- CaAu2 in Imma: r²SCAN+SOC (remark: not checked against measurements) AFS (sum of spin-up and spin-down) 19.0 Å⁻², average Fermi velocity 8.75 ×10⁵ m/s, Fermi-level DOS per atom 0.315 states/(eV atom)
- tetragonal molybdenum monoboride: TASK (remark: not checked against measurements) AFS (sum of spin-up and spin-down) 29.3 Å⁻², average Fermi velocity 6.90 ×10⁵ m/s, Fermi-level DOS per atom 0.288 states/(eV atom)